First-principles data

Compound  Space group  System  Method  Mean density of states in a window of roughly ±0.2 eV centred on E_F [states/eV per atom]  Maximum local spin moment [μB]
RhCu  P-6m2, hexagonal  (11-20) face, film 8.0 angstroms in thickness  PBE  1.353  0.003